TaNb$_{2}$MoW$_{12}$ (Fmmm, #69)
functional: HSE12s
remark: doubtful: it includes the strain energy of another functional's geometry
E$_{mix}$ (ref. NbMoW$_{6}$ and TaNbW$_{6}$, both Pmmm): -0.118 meV/atom